Computed values

DFT (r2SCAN) run on monoclinic CaLa2Ni4In2 in C2/m finished: imaginary part of the interband dielectric function at 0.5 eV = 74, imaginary part of the interband dielectric function at 0.75 eV = 48, imaginary part of the interband dielectric function at 1 eV = 35, imaginary part of the interband dielectric function at 1.25 eV = 23, imaginary part of the interband dielectric function at 1.5 eV = 19, imaginary part of the interband dielectric function at 2 eV = 18